Simulation summary

[HSE06] tetragonal Sc4Co3RuC8 [No. 121]: ΔEf = -0.21 eV/atom
[SevenNet-l3i5 (machine-learned potential)] orthorhombic RuCrP2 [No. 26]: ΔEf = -0.61 eV/atom
[HSE06] tetragonal Nb4BSi [No. 124] (remark: doubtful: it includes the strain energy of another functional's geometry): ΔEf = -0.68 eV/atom
[GAM] tetragonal Pt4Cu5 [No. 139] (remark: doubtful: it includes the strain energy of another functional's geometry): ΔEf = -0.08 eV/atom
[r2SCAN+D3(BJ)-ATM] Sn2AgAu3In2Bi2 [P3m1]: ΔEf = 0.01 eV/atom
[HSE06] SnHgS2 [P-3m1] (remark: doubtful: it includes the strain energy of another functional's geometry): ΔEf = -0.30 eV/atom
[r2SCAN] trigonal Ba3RuSb2O6 [No. 164]: ΔEf = -1.90 eV/atom
[HSE06] tetragonal MnPt2Al [No. 123] (remark: not the ground state; doubtful: it includes the strain energy of another functional's geometry): ΔEf = -1.02 eV/atom
[PBEsol] monoclinic HfW3Pd4Si4 [No. 6]: ΔEf = -0.47 eV/atom
[r2SCAN+D3(BJ)-ATM] tetragonal Hg2ZnSTe2 [No. 119]: ΔEf = -0.31 eV/atom
[r2SCAN+D3(BJ)] orthorhombic Au2Al [No. 36]: ΔEf = -0.31 eV/atom; vs experiment: Au2Al (γ): formation enthalpy -104.7 kJ/mol
[r2SCAN+rVV10] orthorhombic Pt3Ir2Co [No. 65] (remark: doubtful: it includes the strain energy of another functional's geometry): ΔEf = 0.05 eV/atom
[BLYP] orthorhombic diniobium pentoxide [No. 55]: ΔEf = -2.84 eV/atom; vs experiment: Nb2O5 (high-temperature form, P2/m): formation enthalpy -454 kcal/mol, or -2.812 eV/atom (298 K)
[r2SCAN+D3(BJ)] monoclinic Zr2TaSnSe8 [No. 6]: ΔEf = -1.10 eV/atom
[optB86b-vdW] monoclinic Pd10ZnAg [No. 12] (remark: doubtful: it includes the strain energy of another functional's geometry): ΔEf = -0.11 eV/atom
[PBEsol] orthorhombic Pb3Se2S [No. 63]: ΔEf = -0.48 eV/atom
[HSE06] monoclinic Ca2Pd2Ga [No. 15] (remark: doubtful: it includes the strain energy of another functional's geometry): ΔEf = -0.86 eV/atom
[HSE06] tetragonal MnNi4Ge6 [No. 121] (remark: doubtful: it includes the strain energy of another functional's geometry): ΔEf = -0.16 eV/atom
[HSE06] tetragonal V3W2Al [No. 123] (remark: doubtful: it includes the strain energy of another functional's geometry): ΔEf = -0.16 eV/atom
[rVV10] monoclinic TlAu3O6 [No. 12]: ΔEf = -0.43 eV/atom
[HSE06] Ti6AuAs2 [P-62m] (remark: doubtful: it includes the strain energy of another functional's geometry): ΔEf = -0.69 eV/atom
[PBEsol] CsZnBr3 [C2/m]: ΔEf = -1.43 eV/atom
[TM] orthorhombic Ni2InSn2 [No. 59] (remark: doubtful: it includes the strain energy of another functional's geometry): ΔEf = -0.24 eV/atom
[r2SCAN] rhombohedral InCrO2 [No. 166]: ΔEf = -1.88 eV/atom